DFT results

| Compound | Symmetry | Case | Method | Remark | Top optical phonon [cm-1] |
|---|---|---|---|---|---|
| wurtzite CdSe | P63mc | +0.75% uniaxial strain along [11-20] | PBEsol | without LO-TO splitting | 184 |
| tetragonal CoTa$_{4}$Si | I422, No. 97 | +1.6% uniaxial strain parallel to [110] | HSE06 | without LO-TO splitting | 435 |